Simulation summary

Rb2V8O17 (C2/m) was studied in PBE+U, where its a-axis lattice constant equals 16.06 Å, its lattice constant b equals 3.887 Å, its unit-cell parameter c equals 11.93 Å and its lattice parameter β (conventional cell) equals 97.00 °. Within GGA-PBEsol, Pb3ZnS4 (R-3m) (at 6 GPa) is found to have an a-axis lattice constant of 3.890 Å, a unit-cell parameter c of 38.98 Å, a density of 7.949 g/cm^3 and a mean distance to the closest neighbouring atom of 2.736 Å. Within GGA-PBEsol, a two-dimensional structure of CoCl<sub>2</sub> is found to have an a-axis lattice constant of 3.404 Å, a mean distance to the closest neighbouring atom of 2.382 Å and a thickness d from the bottommost to the topmost atom of 2.692 Å. tetragonal CeRhCd<sub>2</sub>In<sub>3</sub> (P-4m2) was studied in GGA-PBEsol, where its a-axis lattice constant equals 4.600 Å, its unit-cell parameter c equals 7.436 Å, its density equals 8.573 g/cm^3, its mean distance to the closest neighbouring atom equals 2.854 Å, its shortest bond length from Rh to its first coordination sphere equals 2.701 Å and its distance from rhodium to the furthest atom in its first coordination sphere equals 2.750 Å. Within GGA-PBE, DyNi2As4 (Fddd) is found to have an a-axis lattice constant of 5.587 Å, a lattice constant b of 8.999 Å and a unit-cell parameter c of 21.62 Å. TaNbTe5 (Pm) (at 6 GPa) was studied in GGA-PBE, where its a-axis lattice constant equals 5.346 Å, its lattice constant b equals 5.398 Å, its unit-cell parameter c equals 8.084 Å, its density equals 6.872 g/cm^3, its mean distance to the closest neighbouring atom equals 2.675 Å and its shortest bond length from Ta to its first coordination sphere equals 2.614 Å. CoNi2Si6 (Immm) (-3% uniaxial strain along [100]) was studied in GGA-PBEsol, where its a-axis lattice constant equals 3.666 Å, its lattice constant b equals 5.437 Å, its unit-cell parameter c equals 11.34 Å, its density equals 5.067 g/cm^3, its mean distance to the closest neighbouring atom equals 2.293 Å and its shortest bond length from Co to its first coordination sphere equals 2.284 Å. tetragonal Ni<sub>12</sub>PbSn<sub>3</sub> (P4/mmm) was studied in GGA-PBE, where its a-axis lattice constant equals 3.742 Å and its unit-cell parameter c equals 14.97 Å. Within PBE+D3(BJ), TaSbCl (P3m1) (at 2 GPa) is found to have an a-axis lattice constant of 3.128 Å, a unit-cell parameter c of 7.323 Å, a density of 9.051 g/cm^3, a mean distance to the closest neighbouring atom of 2.661 Å, a shortest bond length from Sb to its first coordination sphere of 2.952 Å and a distance from antimony to the furthest atom in its first coordination sphere of 3.128 Å. Within PBE+U, monoclinic Li<sub>4</sub>SbFe<sub>3</sub>O<sub>8</sub> (C2/m) is found to have an a-axis lattice constant of 10.48 Å, a lattice constant b of 6.079 Å, a unit-cell parameter c of 6.029 Å and a lattice parameter β (conventional cell) of 123.4 °. Within GGA-PBEsol, InN (biaxially strained by -0.75% in the (0001) plane) is found to have an a-axis lattice constant of 3.505 Å, a unit-cell parameter c of 5.737 Å, a density of 7.011 g/cm^3, a mean distance to the closest neighbouring atom of 2.145 Å, a shortest bond length from N to its first coordination sphere of 2.145 Å and a distance from nitrogen to the furthest atom in its first coordination sphere of 2.157 Å. Experiment gives unstrained InN (P63mc) a density of 6.81 g/cm³ (298 K). Experiment gives unstrained InN (wurtzite, P63mc) a = 3.545, c = 5.703 Å (polycrystal, c-axis oriented). monoclinic Sr<sub>2</sub>LaTaAs<sub>4</sub> (C2/m) (-0.5% uniaxial strain parallel to [010]) was studied in GGA-PBE, where its a-axis lattice constant equals 14.52 Å, its lattice constant b equals 4.100 Å, its unit-cell parameter c equals 7.272 Å, its density equals 6.200 g/cm^3, its mean distance to the closest neighbouring atom equals 2.837 Å and its shortest bond length from Sr to its first coordination sphere equals 3.094 Å. Within GGA-PBEsol, tetragonal ordered In<sub>0.5</sub>Al<sub>0.5</sub>P (P-4m2) (+0.8% uniaxial strain parallel to [001]) is found to have an a-axis lattice constant of 3.997 Å, a unit-cell parameter c of 5.710 Å, a density of 3.709 g/cm^3, a mean distance to the closest neighbouring atom of 2.422 Å, a shortest bond length from Al to its first coordination sphere of 2.386 Å and a distance from aluminum to the furthest atom in its first coordination sphere of 2.386 Å. tetragonal Mn<sub>4</sub>Ga<sub>5</sub>Sn (P4/m) was studied in GGA-PBE, where its a-axis lattice constant equals 6.366 Å and its unit-cell parameter c equals 3.775 Å. Within rev-vdW-DF2, monoclinic CrNiAs<sub>2</sub>Se<sub>6</sub> (C2) (P = 8 GPa) is found to have an a-axis lattice constant of 6.323 Å, a lattice constant b of 10.85 Å, a unit-cell parameter c of 5.920 Å, a density of 6.356 g/cm^3, a mean distance to the closest neighbouring atom of 2.408 Å and a shortest bond length from Ni to its first coordination sphere of 2.366 Å. monoclinic Nb<sub>3</sub>AsP<sub>2</sub> (Cm) (Cm configuration, 50% heteroatomic pairs) was studied in GGA-PBEsol, where its a-axis lattice constant equals 11.88 Å, its lattice constant b equals 3.356 Å, its unit-cell parameter c equals 10.08 Å, its density equals 7.162 g/cm^3, its mean distance to the closest neighbouring atom equals 2.532 Å and its lattice parameter β (conventional cell) equals 106.4 °.